Simulation summary

formula	symmetry	case	functional	remark	result
low-density a-InGaZnO4 model with ρ = 5.53 g·cm⁻³	-	In atom (neighbours O at 2.10, 2.12, 2.16, 2.20 and 2.25 Å; nearest metal Ga at 2.95 Å; 2.52 Å from the defect) at an O vacancy (charge +1; the missing O was bonded to 2 In and 1 Ga; nearest metals Ga at 1.9 Å, In at 1.9 Å, In at 2.5 Å, Zn at 3.2 Å and In at 3.5 Å)	r²SCAN	not checked against measurements; a learned potential made the glass; this method's Ga and In couplings were 30 to 70% too small in two measured radicals; the isotropic part lacks core polarization; this form is never the stable one in HSE06	isotropic ¹¹⁵In HFCC 43.9 MHz; A_min(¹¹⁵In) (hyperfine principal value of smallest magnitude) 41.9 MHz; principal hyperfine parameter A_ii of ¹¹⁵In (second largest in magnitude) 42.4 MHz; largest-magnitude principal value of the ¹¹⁵In hyperfine tensor 47.3 MHz
amorphous HfO2/amorphous InGa3Zn2O8 heterostructure	-	O atom (bonded to 2 Hf at 1.96 to 2.14 Å, 1 Ga at 2.30 Å and 1 In at 2.44 Å; 0.3 Å into the amorphous InGa3Zn2O8 from the interface) in a stack	PBEsol ΔSCF on HSE06 geometries	atoms' shifts narrowly missed their lab check; one small model of the interface	O 1s core-level shift with respect to the mean binding energy in the a-InGa3Zn2O8 interior -0.90 eV; initial-state ΔBE(O 1s) vs. mean line in the a-InGa3Zn2O8 interior -0.90 eV; O 1s final-state shift vs. the mean BE inside the a-InGa3Zn2O8 layer 0.00 eV
Li5Ni3N3	P-62m	-	PBEsol + Boltzmann transport	the same calculation in r2SCAN missed its lab check	electron-phonon resistivity at 295 K along [100] 54.0 μΩ-cm; phonon-limited electrical resistivity along c at 295 K 1.10 μΩ-cm; average electrical resistivity over crystal directions at 295 K, phonon scattering only 3.17 μΩ-cm
rock-salt zirconium nitride	-	complex of a zirconium vacancy and a tantalum atom occupying a zirconium lattice site, in the lowest-energy configuration along its migration path	r²SCAN	a rival form or path lies close; not checked against measurements	relaxation volume ΔV_rel -6.4 Å³
an isolated pair of neutral Ne and W atoms	-	lowest electronic state found, head-on collision, by centre-of-mass energy	scalar-relativistic MP2	not checked against measurements; lacks spin-orbit coupling, which matters here	apsis of the collision at 1 eV 2.158 Å; apsis of the collision at 3 eV 1.772 Å; apsis of the collision at 10 eV 1.470 Å; apsis of the collision at 30 eV 1.221 Å; apsis of the collision at 100 eV 0.940 Å; apsis of the collision at 300 eV 0.716 Å
OH-terminated amorphous Ta2O5 (4.7 OH/nm²)	-	reaction O-Hf(C5H5)(NMe2)2* + H2O → O-Hf(C5H5)(NMe2)(OH)* + HNMe2 (co-reactant's ligand exchange; following O-H* + HfCp(NMe2)3 → O-Hf(C5H5)(NMe2)2* + HNMe2; the grafted Hf is bonded to one O of the surface), in-plane supercell area 1.27 nm²	HSE06-D3(BJ)//r2SCAN+rVV10	r2SCAN+rVV10 missed its lab check on barriers; a higher saddle may lie on the way; a lower path may exist; one patch of a glass that a learned potential made; other bonds change too; the barrier may be largely the molecule's release from another site	reverse barrier from the adsorbed products 0.96 eV; E_a,overall incl. desorption (largest energy increase from any state to a later one) 1.24 eV
single interstitial Ge atom in a-TaN	-	starting positions at the largest voids, after relaxation, mean over sites	r²SCAN	a learned potential made the glass	Ge Bader charge in the transition state for the lowest-barrier migration hop -0.37 e; Bader volume of Ge at the saddle point of the lowest-barrier hop 17.2 Å³; magnetic moment of Ge at the saddle point of the lowest-barrier hop 0.0 μ_B; shortest interatomic distance to Ge at the saddle point of the minimum-barrier jump 2.19 Å
polar orthorhombic (Pca21) HfO2 with Ti on 6.25% of the cation sites	-	(001) film, biaxial strain ε = +2%, one quasi-random cation arrangement in a Hf30Ti2O64 cell	r2SCAN+rVV10	-	Bader charge of Ti (average) 2.36 e; Bader charge of Hf (average) 2.74 e; Bader charge of O (average) -1.36 e
N solute at the hcp Ru (21-31) twin boundary	-	at interstitial sites, 3.21 atoms nm⁻² of solute	PBEsol + Landauer transport	the same calculation in r2SCAN missed its lab check on pure metals' clean boundaries; may not be converged	change in specific resistance relative to the clean grain boundary 0.174 fΩ m²; RA 0.941 fΩ m²; mean reflection coefficient for electrons 58.6 %; specific Landauer conductance (per unit area) 0.6230 ×10¹⁵ S/m²
Ti at the Mo(110)/TaN(0001) coincidence interface with Ta-terminated WC-type TaN	-	A = 1.05 nm² per solute, coincidence lattice of 15:14 surface meshes, azimuthal rotation 0.4°, TaN strained by 1.4% and -0.7%	r²SCAN	this method missed its lab check; an idealized interface, with no sites tried inside the TaN; the host has moments that may be an artifact	Rice-Wang change in work of separation per solute atom, solute on the TaN fracture surface (negative if embrittling) 0.38 eV; change in work of separation per unit area, solute on the TaN fracture surface 0.06 J/m²
gas-phase dissociation B(OiPr)2 → B(OiPr) + OiPr	-	-	B2GP-PLYP-D3(BJ)//ωB97X-D3(BJ)	not checked against measurements	BDE(0 K) 3.76 eV
Si(100)-(2×1) with one Cl on each dimer atom and adsorbed Cr(CO)6	-	coverage 0.85 × 10¹⁴ cm⁻², molecular state	r2SCAN+rVV10	-	deformation energy of the surface 0.00 eV; adsorbate preparation energy 0.00 eV; adsorbate-surface interaction energy E_int at the adsorbed geometry -0.32 eV; E_ads,nl (nonlocal dispersion part of the adsorption energy) -0.25 eV
Cu_Sc at the Σ5 (310)[001] STGB in L1₂ Al3Sc	-	1.06 nm² per solute atom	GGA-PBEsol	not checked against measurements; the solute relaxes over 1 Å off that site	E_seg at the most stable segregation site, relative to a substitutional site in bulk Al3Sc (negative if bound) -0.91 eV
Se-doped InAs (F-43m, 6.6×10²⁰ cm⁻³, 3.7% of As sites substituted)	-	neutral dopant repeated periodically, cell clamped at the dopant-free r2SCAN+rVV10 lattice, SO coupling ignored	LAK on r2SCAN geometries	the same calculation in HSE06 missed its lab check; the sampled k-points may miss some valleys	increase in the absorption threshold energy on adding the same number of electrons to the undoped host in jellium 1.323 eV; optical effective mass for the same electron doping modelled by a uniform neutralising background instead of dopants 0.253 m₀; unscreened free-carrier plasma energy of the undoped crystal with as many electrons and a uniform neutralising background 1.90 eV
2H-aluminum nitride	-	phosphorus atom occupying an aluminum lattice site, charge -3, spin 1/2, about C1 symmetry, nucleus: Al with 4 N at 1.85 to 1.90 Å, 5.64 Å from the atom with the most spin	HSE	this charge is never the stable one; rough, as it's sensitive to the k-mesh; the isotropic part lacks core polarization	smallest-magnitude principal component of A(²⁷Al) 8.98 MHz; intermediate-magnitude principal value of the ²⁷Al hyperfine tensor 9.41 MHz; ²⁷Al principal hyperfine constant A_ii (largest in magnitude) 10.0 MHz
F at an interstitial site in amorphous In-Ga-Zn oxide (In:Ga:Zn = 1:1:2 at. ratio)	-	Fermi level at the conduction band edge, relative to ½F2	r²SCAN	a learned potential made the glass; not checked against measurements	site-to-site variation (standard deviation) of ΔH_f for the defect with charge -1 0.30 eV
Cu3SbSe4	I-42m	r2SCAN-relaxed structure	r²SCAN	-	G/A (ballistic) across (001) 0.119 ×10¹⁵ S/m²; G/A (ballistic) across (100) 0.154 ×10¹⁵ S/m²; G/A (ballistic) across (110) 0.156 ×10¹⁵ S/m²; G/A (ballistic) across (101) 0.147 ×10¹⁵ S/m²; G/A (ballistic) across (111) 0.151 ×10¹⁵ S/m²
gaseous SnCl3(OPh)	-	name: trichloro(phenoxo)tin	PBE0-D3(BJ)//ωB97X-D3(BJ)	not checked against measurements	IE_v 8.76 eV; adiabatic ionization energy (AIE) 8.08 eV; electron affinity (vertical) 1.23 eV; adiabatic electron affinity (EA_a) 2.51 eV; anion VDE 3.64 eV
beta-silicon carbide	-	copper atom occupying a carbon lattice site	DD-RSH-CAM	less sure for a partly filled d or f shell; a lower state may be missing; this method missed its lab check	(2+/+) defect level above the top of the valence band 1.58 eV; (2+/+) defect level below the bottom of the conduction band 0.87 eV; (+/0) defect level above the top of the valence band 1.95 eV; donor ionization energy (+/0) 0.49 eV
tetragonal barium titanate	-	aluminum atom occupying a barium lattice site	HSE	the perfect host is probably unstable at 0 K; a further charge may be stable; this method missed its lab check	max. stable charge state q 1 e; lowest stable charge state 0.00 e
wurtzite Al0.67Sc0.33N with O on 12.5% of the anion sites and compensating vacancies on 4.17% of the cation sites	-	stress-free, one quasi-random Al30Sc16N42O6 cell	r2SCAN+rVV10	-	static dielectric constant perpendicular to c at fixed strain 9.06; clamped static relative permittivity along the c axis 12.97
Ge–Ge bond oxidation in GeH(GeH3)(OH)-GeH3 (a germanium cluster model) by H2O2 in aqueous solution	-	with 3 extra water molecules treated explicitly, 1 mol L⁻¹ etchant, oxidation via a multistep mechanism	PBE0-D3(BJ)/SMD//B3LYP-D4	this method missed its lab check	G(reactant complex) − G(separated reactants) at 25 °C 17.8 kJ mol⁻¹; ΔG(separated reactants → TS1) for Ge-O formation with 2 H transfers at 25 °C 103.5 kJ mol⁻¹; Gibbs energy of the addition intermediate at 25 °C measured from the isolated reactants 94.2 kJ mol⁻¹; G(TS2) − G(separated reactants) at 25 °C (TS2: Ge–O formation, Ge–Ge and O–O cleavage) 140.6 kJ mol⁻¹; ΔG of the product complex vs. separated reactants (25 °C) -343.5 kJ mol⁻¹
bilayer of α-In2Se3-type In2S3 (fourfold side down) on α-In2Se3-type In2S3 (fourfold side up) in AcBbA CbBaC stacking	-	stacking sequence read from the bottom up, capital letters denote anions	optB86b-vdW	not checked against measurements; a layer's own planes slip at some shifts, so it may keep its form only by symmetry	calculated band-gap energy 0.92 eV
zb-GaN:Si with Si on 6.25% of cation sites and compensating cation vacancies on 2.08%	-	no applied stress, one SQS realization with cell contents Ga44Si3N48	GGA-PBEsol	not checked against measurements	a 4.476 Å
a-TiO2 with a surface OH coverage of 4.1 per nm²	-	HfCl4 adsorbed on a full inhibitor layer of butanethiol (bound by BuSH + OH* → C4H9S* + H2O; 2.7 per nm²), 1.46 nm² surface unit cell, gas-phase pressure of 10 Pa	transition-state theory on ωB97M-V//r2SCAN+rVV10	not checked against measurements; one patch of a glass that a learned potential made; with estimated vibrations	log10(equilibrium coverage) of the molecularly adsorbed species at 250 °C, as a fraction of sites and with reactions neglected 0.0
clean Cu(111)	-	reaction HfCl4 → HfCl3* + Cl* at a full inhibitor layer of (dimethylamino)dimethyl(octyl)silane (bound by SiMe2(nOct)(NMe2) → SiC12H28N* + ½ H2; 1.3 per nm²), 1.48 nm² surface unit cell, gas-phase pressure of 10 Pa	transition-state theory on r2SCAN+rVV10	not checked against measurements; from a constrained structure, not a true saddle; the inhibitors move aside, over an unknown barrier; the product can fall back, so it assumes a further step that takes 1 s; the top may be a constrained point on the way into the layer; with estimated vibrations	log10 of the net rate per site in s⁻¹ at 150 °C, for this reaction in the absence of competing ones -3.8; log10 of the net rate per site in s⁻¹ at 250 °C, for this reaction in the absence of competing ones -4.4; log10 of the net rate per site in s⁻¹ at 350 °C, for this reaction in the absence of competing ones -5.6
ferroelectric orthorhombic zirconia	-	interstitial potassium, chemical potentials referenced to the elemental phases	r2SCAN with HSE06 band edges	a lower state may be missing; not checked against measurements	defect formation energy E^f for a mid-gap Fermi level 5.20 eV; lowest-formation-energy charge state at midgap 1 e
reactant complex for gas-phase oxidative addition of HCl to RhCl(PF3)2 to give RhHCl2(PF3)2	-	2S+1 = 1	ωB97X-D3(BJ)	-	entropy relative to the separated reactants at 298 K and 1 bar -143.3 J/(mol K); Hirshfeld partial charge summed over the first reactant's atoms -0.14 e
H-covered Ge(110)	-	reaction SnCl4(g) + H* → SnCl3* + HCl(g) (exchange with a surface group; the two bonds swap partners) at a surface Ge atom, 1.36 nm² cell	r2SCAN+rVV10	-	d(Sn–Ge) at the TS (bond formed) 2.83 Å; d(Cl–H) at the TS (bond formed) 1.78 Å; TS bond length of the Sn–Cl bond that is cleaved 2.62 Å; TS bond length of the Ge–H bond that is cleaved 1.76 Å; lower bound on ν‡ (imaginary mode, absolute value) 704 cm^-1
Ni substituting for Si at the coincidence interface of Pnma NiSi(010) with two sheets of graphene	-	substituting for Si 3.4 Å from the interface plane, one antisite atom per 1.13 nm², matched at 4:21 surface cells, rotated by 12.6°, graphene strained by 2.4% and 1%	r2SCAN+rVV10	not checked against measurements; an idealized interface, with no sites tried inside the graphene	solute segregation energy, referenced to a substitutional site in bulk NiSi (negative values favour segregation) -0.74 eV
Be + K system (two neutral atoms in free space)	-	lowest state found, E(AB) − E(A) − E(B)	scalar-relativistic ωB97M-V	not checked against measurements	energy relative to the separated atoms at R = 0.07 Å 9811.9 eV; energy relative to the separated atoms at R = 0.1 Å 5829.0 eV; energy relative to the separated atoms at R = 0.125 Å 4114.2 eV; energy relative to the separated atoms at R = 0.15 Å 3060.3 eV; energy relative to the separated atoms at R = 0.2 Å 1872.5 eV; energy relative to the separated atoms at R = 0.25 Å 1229.1 eV
gaseous ZrCl2I	-	name: dichloroiodozirconium	B2GP-PLYP-D3(BJ)//ωB97X-D3(BJ)	not checked against measurements; a ground state's spin is unsure; probably a little low, as the bonds to iodine come out too short	anion VDE 1.67 eV